Simulation summary

Crystal, Space group, System, Method, Remark, Surface energy [J/m²]
LiSrBi, Pnma, "(100) surface, 16.2 Å film", DFT (LDA), doubtful: it includes the strain energy of another functional's geometry, 0.91
(100) Pb₂CdS₃ surface, #44, film thickness 8.4 Å, r2SCAN+rVV10, doubtful: it includes the strain energy of another functional's geometry, 0.43
(11-20) MoAs surface, #187, film thickness 6.6 Å, DFT-PBEsol, -, 2.06
LaZnRhGe2, I-4m2, "(100) surface, 6.2 Å film", r2SCAN+SOC, -, 1.30
(001) ZrTiN₂ surface, #141, film thickness 6.6 Å, PET-OMAD-S (machine-learned potential), -, 1.38
(110) Nb₃In surface, #123, film thickness 7.2 Å, DFT-r2SCAN, -, 1.93
(100) ScZr₂Au₆ surface, #12, film thickness 8.6 Å, MACE-MPA-0 (machine-learned potential), -, 1.57
Y3NiZn2Al3, P-62m, "(10-10) surface, 12.0 Å film", DFT-HSE06, doubtful: it includes the strain energy of another functional's geometry, 1.32
Ir4Ni5, I4/mmm, "(110) surface, 16.5 Å film", DFT-PBEsol, -, 2.87
Bi3AsSe3, P21/m, "(010) surface, 6.3 Å film", DFT (LDA), doubtful: it includes the strain energy of another functional's geometry, 0.68
(0001) Mg₄PdAu₂ surface, #166, film thickness 14.6 Å, DFT-PBEsol, -, 0.87
Sc5Sb4S, I4/mmm, "(100) surface, 4.0 Å film", DFT-PBEsol, -, 0.97